Compound & Symmetry & Case & Functional & Result \\
\hline
La-Y-Pt-Ga compound LaYPt$_2$Ga$_2$ & P$\bar{3}$m1 & (0001)-oriented surface, terminated by PtGa over Y and, on the other side, terminated by La over PtGa & DFT (r2SCAN) & mean surface energy 1.16 J/m²; mean tensile surface stress averaged over directions 1.0 N/m \\
Ba-Sr-In compound Ba$_5$Sr$_4$In$_4$ & I4/m & (1 0 0)-oriented surface, terminated by BaSrIn over Ba and, on the other side, terminated by Ba over BaSrIn & DFT (r2SCAN) & mean surface energy 0.42 J/m²; mean tensile surface stress averaged over directions 0.3 N/m \\
Zr-Co-Rh compound Zr$_4$Co$_3$Rh & Pm & (1 0 0)-oriented surface, terminated by Zr over Co and, on the other side, terminated by ZrCo over Co & DFT (r2SCAN) & mean surface energy 1.92 J/m²; mean tensile surface stress averaged over directions 2.0 N/m \\
Sr-Rh-Pd-Ga compound Sr$_2$RhPdGa$_4$ & Amm2 & (0 0 1)-oriented surface, terminated by Sr over 2 Ga and Rh and, on the other side, terminated by Sr over 2 Ga and Pd & DFT (r2SCAN) & mean surface energy 0.79 J/m²; mean tensile surface stress averaged over directions 0.5 N/m \\
half-Heusler yttrium palladium bismuthide(1 1 1) surface & - & terminated by Bi over Pd and, on the other side, terminated by Y over Pd & DFT (r2SCAN) & mean surface energy 1.43 J/m²; mean tensile surface stress averaged over directions 0.8 N/m \\
δ-AuSn & P63/mmc & (10-11) surface, ending in Au over Sn and, on the other side, ending in Sn over Au & DFT (r2SCAN) & mean surface energy 0.67 J/m²; mean tensile surface stress averaged over directions 0.5 N/m \\
Cs(NH$_3$)OH(0 1 0) surface & P2$_1$/c & terminated by H over N and, on the other side, terminated by H over NH & r²SCAN+rVV10 & mean surface energy 0.29 J/m²; mean tensile surface stress averaged over directions 0.2 N/m \\
sodium tantalum oxide Na$_2$Ta$_4$O$_{11}$ & R$\bar{3}$c & (01$\bar{1}$2)-oriented surface, terminated by 0.5 Na (out of NaO) over O, 2 O, Ta, O, Ta, O, Ta, 2 O, O, NaO and TaO and, on the other side, terminated by Na$_{0.5}$O (out of NaO) over TaO & DFT (r2SCAN) & mean surface energy 1.11 J/m²; filled surface states above valence top 0.44 eV; mean tensile surface stress averaged over directions 0.7 N/m \\
ThCr2Si2-type ScCo$_2$Si$_2$(1 0 1) surface & - & terminated by Co over Si and, on the other side, terminated by Sc over Co & DFT (r2SCAN) & mean surface energy 2.51 J/m²; mean tensile surface stress averaged over directions 0.7 N/m \\
Ag$_2$Ga$_2$TeSe$_3$(1 1 0) surface & C2 & terminated by Se over Ga and, on the other side, terminated by Ag over Se & r²SCAN+rVV10 & mean surface energy 0.49 J/m²; mean tensile surface stress averaged over directions -0.1 N/m \\
La-Rh-In compound LaRhIn$_5$ & P4/mmm & (0 0 1)-oriented surface, terminated by 2 In over Rh and, on the other side, terminated by LaIn over 2 In & DFT (r2SCAN) & mean surface energy 0.86 J/m²; mean tensile surface stress averaged over directions 1.3 N/m \\
Ta$_6$CN$_2$(0001) surface & P$\bar{3}$1m & terminated by 3 Ta over C and, on the other side, terminated by 2 N over 3 Ta & DFT (r2SCAN) & mean surface energy 3.02 J/m²; mean tensile surface stress averaged over directions 0.1 N/m \\
Cu2ZnSnTe2Se2 & C2 & (110) surface, ending in half a plane of Te over Zn and, on the other side, ending in half a plane of Te over Cu & r²SCAN+rVV10 & mean surface energy 0.64 J/m²; mean tensile surface stress averaged over directions 0.6 N/m \\
SrGaAl & P-6m2 & (0001) surface, ending in Sr over GaAl and, on the other side, ending in GaAl over Sr & DFT (r2SCAN) & mean surface energy 1.01 J/m²; mean tensile surface stress averaged over directions -0.6 N/m \\
Mg3TaRh4 & Pmmm & (011) surface, ending in half a plane of MgRh over MgRh and TaRh & DFT (r2SCAN) & mean surface energy 1.95 J/m²; mean tensile surface stress averaged over directions 1.1 N/m \\
barium strontium arsenide BaSrAs$_6$ & Cm & (1 0 0)-oriented surface, terminated by half a layer of As over 2 As and Ba and, on the other side, terminated by half a layer of As over 2 As and Sr & r²SCAN+rVV10 & mean surface energy 0.68 J/m²; mean tensile surface stress averaged over directions 1.3 N/m \\
aluminum diboride(0001) surface & P6/mmm & terminated by Al over 2 B and, on the other side, terminated by 2 B over Al & DFT (r2SCAN) & mean surface energy 1.35 J/m²; mean tensile surface stress averaged over directions 2.0 N/m \\
yttrium copper silicide YCuSi & P6$_3$/mmc & (0001)-oriented surface, terminated by CuSi over Y and, on the other side, terminated by Y over CuSi & DFT (r2SCAN) & mean surface energy 1.84 J/m²; mean tensile surface stress averaged over directions 1.7 N/m \\
strontium magnesium rhodium oxide Sr$_2$MgRhO$_6$ & I4/m & (1 1 0)-oriented surface, terminated by O over MgRhO$_2$ and, on the other side, terminated by Sr$_2$O$_2$ over O & DFT (r2SCAN) & mean surface energy 1.22 J/m²; filled surface states above valence top 0.27 eV; mean tensile surface stress averaged over directions 1.6 N/m \\
Cu2InGaS4 & I-4 & (102) surface, ending in S over Cu2InGaS2 & DFT (r2SCAN) & mean surface energy 0.59 J/m²; filled surface states above valence top 0.17 eV; mean tensile surface stress averaged over directions 0.2 N/m \\
Bi4GeTe7 & P-3m1 & (0001) surface, ending in Te over Bi, Te and Bi and, on the other side, ending in Te over Bi, Te and Ge & r²SCAN+rVV10 & mean surface energy 0.15 J/m²; cleavage energy 19.1 meV/Å²; mean tensile surface stress averaged over directions 0.2 N/m \\
Li2La2Ti3O10 & I4/mmm & (101) surface, ending in Li over O and, on the other side, ending in O over La & DFT (r2SCAN) & mean surface energy 1.11 J/m²; filled surface states above valence top 0.55 eV; mean tensile surface stress averaged over directions 1.0 N/m \\
Y-Mg-Ag-Au compound Y$_3$Mg$_3$AgAu$_2$ & P$\bar{6}$2m & (10$\bar{1}$0)-oriented surface, terminated by Au over Y and, on the other side, terminated by Mg over YMgAg & DFT (r2SCAN) & mean surface energy 1.17 J/m²; mean tensile surface stress averaged over directions 0.4 N/m \\
CaGe$_4$O$_9$(2 0 $\bar{1}$) surface & C2 & terminated by O over Ge & DFT (r2SCAN) & mean surface energy 1.21 J/m²; filled surface states above valence top 0.75 eV; empty surface states below conduction bottom 0.25 eV; mean tensile surface stress averaged over directions 0.6 N/m \\
calcium rhodium boride Ca$_2$Rh$_5$B$_4$ & Fmmm & (1 1 1)-oriented surface, terminated by Rh over Ca and, on the other side, terminated by Ca over B & DFT (r2SCAN) & mean surface energy 1.95 J/m²; mean tensile surface stress averaged over directions 1.3 N/m \\
Cu2In2SeS3 & C2 & (110) surface, ending in S over In and, on the other side, ending in Cu over S & DFT (r2SCAN) & mean surface energy 0.52 J/m²; mean tensile surface stress averaged over directions -0.2 N/m \\
Sr-Pt-Al-Sn compound Sr$_2$Pt$_4$Al$_3$Sn & P$\bar{4}$m2 & (0 0 1)-oriented surface, terminated by half a layer of Sr over Al and, on the other side, terminated by half a layer of Sr over Pt & DFT (r2SCAN) & mean surface energy 1.23 J/m²; mean tensile surface stress averaged over directions 0.5 N/m \\
NpBe13 & Fm-3c & (111) surface, ending in 3 Be over Np and, on the other side, ending in 3 Be over Be & DFT (r2SCAN) & mean surface energy 2.52 J/m²; mean tensile surface stress averaged over directions 1.3 N/m \\
Ag$_2$AlAsSe$_4$(1 1 0) surface & I$\bar{4}$ & terminated by Se over AgAs and, on the other side, terminated by AgAlSe$_2$ over Se & r²SCAN+rVV10 & mean surface energy 0.26 J/m²; mean tensile surface stress averaged over directions 1.0 N/m \\
gamma-manganese dioxide(0 0 1) surface & C2/m & terminated by O over O and Mn and, on the other side, terminated by O over Mn & r²SCAN+U & mean surface energy 1.09 J/m²; filled surface states above valence top 0.20 eV; empty surface states below conduction bottom 0.30 eV; mean tensile surface stress averaged over directions 0.6 N/m \\
Ge$_2$SbS$_3$(1 0 0) surface & P2$_1$/m & terminated by S over Sb and, on the other side, terminated by S over Ge & r²SCAN+rVV10 & mean surface energy 0.25 J/m²; mean tensile surface stress averaged over directions 0.2 N/m \\
calcium ruthenium arsenide CaRu$_2$As$_2$ & I4/mmm & (0 0 1)-oriented surface, terminated by As over 2 Ru and, on the other side, terminated by Ca over As & DFT (r2SCAN) & mean surface energy 0.81 J/m²; mean tensile surface stress averaged over directions 0.5 N/m \\